First-principles data

When a Si dangling bond (backed by two Si and one O) with added H near the interface of SiO2 on Si0.75Ge0.25(001) strained to Si (within Si₀.₇₅Ge₀.₂₅, 0.8 Å from interface no. 2) is calculated with HSE06 (remark: one site in one model; a lower structure may be missing; this method missed its lab check), the E_bind(H) referenced to H interstitial 8.3 Å deep in Si₀.₇₅Ge₀.₂₅, EF at valence-band maximum of Si₀.₇₅Ge₀.₂₅, positive for binding is 1.86 eV, the hydrogen binding energy (> 0 if bound) relative to the interstitial 8.3 Å within Si₀.₇₅Ge₀.₂₅, EF at mid-gap of Si₀.₇₅Ge₀.₂₅ is 2.62 eV and the binding energy of H (positive for bound) referenced to the H interstitial 8.3 Å deep in Si₀.₇₅Ge₀.₂₅, EF at the conduction-band minimum of Si₀.₇₅Ge₀.₂₅ is 2.17 eV.